3C-silicon carbide, F substitutional on C (F(C)), q = +3, defect density 1×10²⁰ cm⁻³, without phonon-carrier scattering by r²SCAN + T-matrix and Boltzmann transport (remark: this method missed its lab check on dopants that give free carriers; the defect's scattering is probably a little low; rough, as a distortion around the defect is nearly unstable) -> phonon thermal conductivity at 200 K 291 W/(m·K), phonon thermal conductivity at 400 K 177 W/(m·K), phonon thermal conductivity at 600 K 128 W/(m·K)